First-principles data

Q: What does PBE0-D3(BJ) give for the gas-phase reaction HfF(OMe)3 → Hf(OMe)3 + F?
A: The d(Hf-F) to the leaving ligand in the reactant is 1.920 Å, the summed Wiberg-Mayer bond order to the departing ligand is 0.76, the k$_{rel}$ (relaxed force constant) of the bond undergoing dissociation is 374 N/m, the Q$_{Bader}$(L), L = leaving ligand, reactant geometry is -0.74 e and the bond snapping energy (electronic, unrelaxed fragments) is 671 kJ/mol.

Q: What does PBE0-D3(BJ) give for the gas-phase reaction HfF3Cl → HfF2Cl + F?
A: The d(Hf-F) to the leaving ligand in the reactant is 1.881 Å, the summed Wiberg-Mayer bond order to the departing ligand is 0.86, the k$_{rel}$ (relaxed force constant) of the bond undergoing dissociation is 441 N/m, the Q$_{Bader}$(L), L = leaving ligand, reactant geometry is -0.70 e and the bond snapping energy (electronic, unrelaxed fragments) is 675 kJ/mol.

Task: estimate the PBE0-D3(BJ) result for the gas-phase reaction HfF3(OH) → HfF2(OH) + F.
Answer: d(Hf-F) to the leaving ligand in the reactant 1.896 Å, summed Wiberg-Mayer bond order to the departing ligand 0.82, k$_{rel}$ (relaxed force constant) of the bond undergoing dissociation 417 N/m, Q$_{Bader}$(L), L = leaving ligand, reactant geometry -0.71 e and bond snapping energy (electronic, unrelaxed fragments) 674 kJ/mol